Calculated properties

According to EAM (force field), WMo (No. 65) (+1% equibiaxial strain in (100)) has a volume per atom of 16.0 Å^3/atom.

According to DFT (LDA), NiW$_{3}$ (No. 225) (constrained to the TaW$_{3}$ lattice) has an average nearest-neighbour interatomic distance of 2.733 angstrom and a ⟨d$_{NN}$⟩ (Ni site, 8-fold coordination) of 2.733 angstrom.